Computed values

* 4H-SiC (P63mc), Ge on Si's site next to Mg on Si's site: HSE06 pairing energy (Ge_{Si}× + Mg_{Si}• ⇌ (Ge_{Si}-Mg_{Si})•, positive = bound) -0.04 eV, pairing energy (Ge_{Si}× + Mg_{Si}× ⇌ (Ge_{Si}-Mg_{Si})×, positive = bound) -0.05 eV, pairing energy (Ge_{Si}× + Mg_{Si}′ ⇌ (Ge_{Si}-Mg_{Si})′, positive = bound) -0.04 eV, pairing energy (Ge_{Si}× + Mg_{Si}′′ ⇌ (Ge_{Si}-Mg_{Si})′′, positive = bound) -0.10 eV